Within ωB97M-V//r²SCAN+rVV10, the reaction O-H* + HfCp(OMe)3 → O-Hf(C5H5)(OMe)2* + MeOH (HfCp(OMe)3 = (cyclopentadienyl)trimethoxohafnium) at a full inhibitor layer of butanethiol (bound by BuSH + OH* → C4H9S* + H2O; 3.3 per nm²), less one molecule per cell, on a-HfO<sub>2</sub> (6.7 OH/nm²) (surface cell area 1.19 nm²) (remark: not checked against measurements; one patch of a glass that a learned potential made) is found to have an E<sub>TS</sub> relative to the separated reactants of -0.99 eV, an energy barrier with respect to the adsorbed state of 0.74 eV, a ΔE<sub>TS</sub>, inhibited minus uninhibited surface, each at its best site of 1.06 eV, an adsorbed-product state energy with respect to the isolated reactants of -1.38 eV and a ΔE<sub>rxn</sub> (separated reactants → separated products) of -0.80 eV.
The reaction SiH3(NSi2H6) → SiH2(NSi2H6)* + H* at a full inhibitor layer of aniline (bound by aniline → C6H6N* + ½ H2; 2.7 per nm²) on bare W(110) slab (surface cell area 1.48 nm²) was studied in rev-vdW-DF2//r²SCAN+rVV10 (remark: not checked against measurements; the inhibitors move aside, over an unknown barrier; the top may be a constrained point on the way into the layer), where its E<sub>TS</sub> relative to the separated reactants equals -0.29 eV and its ΔE<sub>TS</sub>, inhibited minus uninhibited surface, each at its best site equals 5.70 eV.
The reaction [C6H5FN]* + Ru(tmm)(CO)3 → [C6H5FN]Ru(tmm)(CO)2* + CO (Ru(tmm)(CO)3 = tricarbonyl(trimethylenemethane)ruthenium) at a full inhibitor layer of FC6H4NH2 (bound by FC6H4NH2 → C6H5NF* + ½ H2; 2.5 per nm²), less one molecule per cell, on bare Ru(0001) (1.57 nm² cell) was studied in rev-vdW-DF2//r²SCAN+rVV10 (remark: not checked against measurements; from a constrained structure, not a true saddle), where its E<sub>TS</sub> relative to the separated reactants equals 0.81 eV and its energy barrier with respect to the adsorbed state equals 1.02 eV.
The reaction Mo(CO)6 → Mo(CO)5* + CO* at a full inhibitor layer of thiophene (bound by thiophene → C4H3S* + ½ H2; 3.9 per nm²), less one molecule per cell, on bare (100) face of TiN (surface cell area 1.78 nm²) was studied in optB88-vdW//r²SCAN+rVV10 (remark: not checked against measurements; the inhibitors move aside, over an unknown barrier), where its E<sub>TS</sub> relative to the separated reactants equals -0.10 eV, its energy barrier with respect to the adsorbed state equals 1.04 eV and its ΔE<sub>TS</sub>, inhibited minus uninhibited surface, each at its best site equals 0.72 eV.
Within rev-vdW-DF2//r²SCAN+rVV10, the reaction O-H* + SiH2I2 → O-SiH2I* + HI at a full inhibitor layer of (dimethylamino)trimethylsilane (bound by SiMe3(NMe2) + H* → SiC3H9* + C2H7N; 2.8 per nm²) on amorphous SiO2 with 4.1 OH per nm² (1.45 nm² cell) (remark: not checked against measurements; one patch of a glass that a learned potential made; the slab has a lower form) is found to have an E<sub>TS</sub> relative to the separated reactants of 1.27 eV, an energy barrier with respect to the adsorbed state of 1.66 eV, a ΔE<sub>TS</sub>, inhibited minus uninhibited surface, each at its best site of 1.02 eV, an adsorbed-product state energy with respect to the isolated reactants of -0.23 eV and a ΔE<sub>rxn</sub> (separated reactants → separated products) of 0.00 eV.